HISS predicts that the (11-20) face of NaTl2CrCl6 (sodium thallium chromium chloride) (space group P-3m1, trigonal) (10.3 Å thick) has a highest spin moment of any atom of 2.899 μB. GGA-PBEsol gives Fe3AlN4 (iron aluminum nitride) (space group R3m, rhombohedral) (remark: doubtful) a highest spin moment of any atom of 0.204 μB. r2SCAN meta-GGA predicts that the Sr-Mn-Sn compound SrMnSn (space group P4/nmm, tetragonal) has a highest spin moment of any atom of 4.343 μB. HSE06 hybrid DFT predicts that a Hf atom occupying an Y lattice site in Ba2YOsO6 (barium yttrium osmium oxide) (space group Fm-3m, cubic) (1/4 substitution) (remark: not the ground state; doubtful: differences from other cells or methods may come from unequal k-meshes, smearings or other settings) has a highest spin moment of any atom of 1.889 μB. r2SCAN meta-GGA gives the (001) surface of MoGe2O6 (space group C2/c) (10.6 Å film) a highest spin moment of any atom of 0.519 μB. HSE06 hybrid DFT gives BaVSn2F8 (barium vanadium tin fluoride) (space group P-1, triclinic) a highest spin moment of any atom of 2.432 μB. r2SCAN+rVV10 gives the (11-20) surface of InCdTiCl6 (space group P312) (13.2 Å film) a highest spin moment of any atom of 0.863 μB. GGA-PBEsol gives the (100) surface of Rb2NiCl5 (space group I4mm) (14.1 Å film) a highest spin moment of any atom of 0.656 μB. r2SCAN+D3(BJ)-ATM predicts that BaCaCuBiO5 (space group P4mm, tetragonal) has a highest spin moment of any atom of 0.000 μB. r2SCAN meta-GGA predicts that eldfellite (NaFeS2O8) (remark: not the ground state) has a highest spin moment of any atom of 4.089 μB. HLE17 gives a neutral As vacancy in K3BiAs6Se12 (space group P-3) (44-atom cell) a highest spin moment of any atom of 0.321 μB. r2SCAN meta-GGA gives a 2D sheet of CoC4N2H4Cl2 (space group Cmmm, orthorhombic) (1 layer thick) a highest spin moment of any atom of 2.595 μB.